Computed values

When Na4PtO4 (I4/m) is calculated with revPBE, the average DOS within approximately ±0.2 eV of the Fermi level is 1.051 states/eV per atom.
When Pb2TiSnO6 (P4/mmm) (at 5 GPa) is calculated with DFT (PBEsol), the cell length a is 3.974 Å, the lattice parameter c is 7.899 Å, the density ρ is 9.013 g/cm3, the avg. NN distance rNN is 2.114 Å, the shortest Pb–X distance (X in the first shell) is 2.748 Å and the largest Pb–ligand distance in the first coordination shell is 2.856 Å.
We ran DFT (PBEsol) on spinel CoNi2S4 (Fd-3m) (-2.4% biaxial strain in the (001) plane) and found that its density ρ is 5.282 g/cm3, its avg. NN distance rNN is 2.120 Å, its shortest Co–X distance (X in the first shell) is 2.080 Å, its largest Co–ligand distance in the first coordination shell is 2.080 Å and its (001) out-of-plane strain is 1.924 %.
We ran GW (G₀W₀@PBE) on K3SI (R3) and found that its calculated minimum direct band gap is 3.489 eV.
We ran DFT (PBEsol) on GeSiP2 (Cm) (+1.5% biaxial strain in the (010) plane) and found that its cell length a is 6.612 Å, its b is 3.434 Å, its lattice parameter c is 6.633 Å, its density ρ is 3.981 g/cm3, its avg. NN distance rNN is 2.362 Å and its shortest Si–X distance (X in the first shell) is 2.330 Å.
We ran DFT (PBE) on B6AlSb7 (Cm) (uniaxial strain ∥ [100]: +1.2%) (remark: doubtful: the gap is so narrow that the bands may be inverted) and found that its CBM effective mass is 0.31 m_e.
We ran DFT (PBEsol) on ordered GaP0.25As0.75 (Pc) ((010) plane strained biaxially by +3%) and found that its cell length a is 7.067 Å, its b is 7.814 Å, its lattice parameter c is 7.066 Å, its density ρ is 4.826 g/cm3, its avg. NN distance rNN is 2.430 Å and its shortest As–X distance (X in the first shell) is 2.452 Å.
When a sheet of LaYGeI2 (-0.75% biaxial strain in its plane) is calculated with PW91+SOC (remark: doubtful), the valence band maximum below the vacuum level is 4.76 eV.
We ran r2SCAN+D3(BJ) on ordered MoSe0.5Te1.5 (Pm) (+2% biaxial strain in (001), no Poisson relaxation) and found that its calculated VBM–CBM gap is 0.00 eV.
When PdNiGeSi (Pm) (at 6 GPa) is calculated with MACE-MPA-0 (machine-learned potential), the atomic volume is 13.7 Å^3/atom.
When HfSnO4 (P-421m) is calculated with DFT (PBE), the enthalpy of formation is -2.51 eV/atom.
When Ag6AsPO8 (P23) is calculated with DFT (r2SCAN), the cell length a is 6.083 Å, the density ρ is 6.502 g/cm3 and the avg. NN distance rNN is 1.899 Å.
When B2NP (P-4m2) is calculated with DFT (r2SCAN), the atomic volume is 8.7 Å^3/atom.
We ran DFT (PBEsol) on PdRu3 (Pm-3m) and found that its B0 is 310 GPa.
When Ba4PdO6 (R-3c) (+1.6% biaxial strain in the (10-10) plane) is calculated with DFT (r2SCAN) (remark: doubtful), the CBM effective mass is 2.29 m_e.
We ran DFT (PBE) on CaZn3O4 (R3m) and found that its CBM effective mass is 0.21 m_e.
When BiSbSeTe2 (R3m) is calculated with PBE+D3(BJ), the cell length a is 4.244 Å, the lattice parameter c is 29.53 Å, the density ρ is 7.193 g/cm3 and the avg. NN distance rNN is 3.016 Å.
When WTaSi2 (P-6m2) is calculated with DFT (PBE), the atomic volume is 15.6 Å^3/atom.
When AuCuSn2 (P3m1) (-3.6% biaxial strain in the (0001) plane, other dimensions held) is calculated with DFT (r2SCAN), the average DOS within approximately ±0.4 eV of the Fermi level is 0.298 states/eV per atom, the strain-induced change in total energy is 39.95 meV atom⁻¹ and the average in-plane stress (σxx + σyy)/2 (tensile > 0) is -9.041 GPa.
We ran DFT (PBE) on thallium gallium diselenide (I222) (uniaxial strain ∥ [010]: +3%) and found that its calculated VBM–CBM gap is 0.43 eV. Experimentally, unstrained TlGaSe2 (monoclinic, C2/c) has a band gap of 1.95 eV (indirect).
We ran PBE+D3 on w-indium nitride and found that its calculated VBM–CBM gap is 0.00 eV. As measured, InN (P63mc) has a band gap of 0.7 eV (300 K, direct).
We ran SevenNet-l3i5 (machine-learned potential) on Ti2CuAl (Pmmm) (+4.5% shear strain between [001] and [100]) and found that its strain-induced change in total energy is 2.640 meV atom⁻¹ and its shear stress component is 1.242 GPa.
When AlSn (P-6m2) (uniaxial strain ∥ [0001]: -3%) is calculated with DFT-LDA, the lowest optical-branch frequency at the BZ center (negative for an imaginary mode) is 128.2 cm⁻¹.
When Hf2Rh (I4/mcm) ((100) plane strained biaxially by -1%) is calculated with DFT (r2SCAN), the lattice parameter c is 5.606 Å, the density ρ is 13.24 g/cm3, the avg. NN distance rNN is 2.751 Å, the shortest Rh–X distance (X in the first shell) is 2.751 Å, the largest Rh–ligand distance in the first coordination shell is 2.803 Å and the (100) out-of-plane strain is 1.472 %.